{"formula": "monoclinic Ta2NbMo2S10", "sg": "Cm, monoclinic", "case": "sheet, 1 layer thick", "xc": "r2SCAN+D3(BJ)", "computed band-gap energy [eV]": 0.0}
{"formula": "Nb5Mo4Fe", "sg": "P4/mmm", "xc": "HISS", "density of states within about 0.2 eV of the Fermi energy [states/eV per atom]": 0.516, "spin polarisation of the electronic states near the Fermi level [%]": -0.54, "highest spin magnetic moment among all atomic sites [μB]": 2.730}
{"formula": "orthorhombic ZrCoGe (001)", "sg": "Pnma, orthorhombic", "case": "10.7 Å thick", "xc": "hybrid DFT (HSE06)", "remark": "doubtful: it includes the strain energy of another functional's geometry", "γ_surf [J/m2]": 2.7}
{"formula": "monoclinic InAl2Ga3PAs5", "sg": "Cm, monoclinic", "xc": "GFN1-xTB (tight binding)", "volume [Å³/atom]": 23}
{"formula": "tetragonal LiZnPO4 (100)", "sg": "I-4, tetragonal", "case": "11.8 Å thick", "xc": "DFT (r2SCAN)", "γ_surf [J/m2]": 0.7}
{"formula": "orthorhombic ordered Sn0.6Ge0.4", "sg": "Imma, orthorhombic", "xc": "SOGGA", "formation energy per atom [eV atom⁻¹]": 0.1}
{"formula": "tetragonal MgAl2Se4", "sg": "P-42m, tetragonal", "case": "Se(Mg)×, supercell of 28 atoms", "xc": "B1WC", "computed maximum gap around the Fermi energy [eV]": 2.200, "computed electronic gap between occupied and empty levels [eV]": 2.200}
{"formula": "PdIn", "sg": "C2/m", "case": "Pb substituting for In (next to 5 In and 6 Pd), 1 in 15", "xc": "GAM", "remark": "doubtful: it includes the strain energy of another functional's geometry", "substitutional energy [eV]": 0.5}
{"formula": "monoclinic Ba2NbN3", "sg": "C2/c, monoclinic", "case": "Va(N)× (site 2 of 4), supercell of 24 atoms", "xc": "hybrid DFT (HSE06)", "computed electronic gap between occupied and empty levels [eV]": 0.000}
{"formula": "tetragonal Nb5Cr4Fe (110)", "sg": "P4/mmm, tetragonal", "case": "6.5 Å thick", "xc": "r2SCAN+rVV10", "density of states within about 0.2 eV of the Fermi energy [states/eV per atom]": 0.834, "spin polarisation of the electronic states near the Fermi level [%]": -28.47, "highest spin magnetic moment among all atomic sites [μB]": 2.773}
{"formula": "orthorhombic ordered Ga0.4Al0.6P0.2As0.8", "sg": "Imm2, orthorhombic", "xc": "DFT-PBEsol", "longitudinal wave velocity of the polycrystalline aggregate [km/s]": 5.630, "aggregate shear-wave velocity VS [km/s]": 3.207, "Debye characteristic temperature from elastic data [K]": 377.2}
{"formula": "La2CoNiO6", "sg": "R-3", "case": "(11-20) surface, 8.1 Å film", "xc": "hybrid DFT (HSE06)", "remark": "doubtful: it includes the strain energy of another functional's geometry", "γ_surf [J/m2]": 1.0}
{"formula": "tetragonal Ta3W2Mo (110)", "sg": "P4/mmm, tetragonal", "case": "9.1 Å thick", "xc": "DFT-PBEsol", "E_vac − EF [eV]": 4.8}
{"formula": "triclinic LiCdBO3", "sg": "P-1, triclinic", "xc": "hybrid DFT (HSE06)", "computed lowest direct band-gap energy E_dir [eV]": 4.299}
{"formula": "tetragonal NbIr4Al5 (110)", "sg": "P4/mmm, tetragonal", "case": "4.2 Å thick", "xc": "hybrid DFT (HSE06)", "remark": "doubtful: it includes the strain energy of another functional's geometry", "γ_surf [J/m2]": 2.3}
{"formula": "orthorhombic Hf5ZrCoIn2", "sg": "Amm2, orthorhombic", "xc": "DFT-PBEsol", "volume [Å³/atom]": 20}
{"formula": "tetragonal Ti4Pd4Zn (001)", "sg": "I4/mmm, tetragonal", "case": "5.7 Å thick", "xc": "vdW-DF-cx", "computed band-gap energy [eV]": 0.0}
{"formula": "monoclinic Ag4ZnIn2 (100)", "sg": "C2/m, monoclinic", "case": "17.4 Å thick", "xc": "BEEF-vdW", "γ_surf [J/m2]": 0.6}
{"formula": "stannite-type Cu2HgSiTe4", "case": "Ru(Hg), substituted fraction x = 1/4", "xc": "DFT (r2SCAN)", "substitutional energy [eV]": 1.8}
{"formula": "Bi2Te3-type In2Te3", "sg": "R-3m, rhombohedral", "case": "Cu(In), substituted fraction x = 1/14", "xc": "DFT (LDA)", "remark": "doubtful: it includes the strain energy of another functional's geometry", "substitutional energy [eV]": 1.2}
{"formula": "rhombohedral ordered In0.8Ga0.2As0.2Sb0.8", "sg": "R3m, rhombohedral", "case": "As(In)× (site 1 of 4), 30-atom supercell, referenced to the pure elements", "xc": "hybrid DFT (HSE06)", "remark": "doubtful: it includes the strain energy of another functional's geometry", "E_f [eV]": 1.7}
{"formula": "Pd2AsSe", "sg": "P21/c", "case": "(001) surface, 8.5 Å film", "xc": "r2SCAN+rVV10", "density of states within about 0.2 eV of the Fermi energy [states/eV per atom]": 0.427}
{"formula": "Ir3Rh", "case": "(111) film, about 9 Å thick, with Fe for the outermost Rh", "xc": "DFT (r2SCAN)", "remark": "doubtful", "total magnetic moment per atom [μB per atom]": 0.5}
{"formula": "monoclinic Ba2CaPt7B2", "sg": "C2/m, monoclinic", "case": "Pt(i)×, supercell of 36 atoms", "xc": "DFT (r2SCAN)", "maximum displacement of a host atom from its unrelaxed position [Å]": 1.606}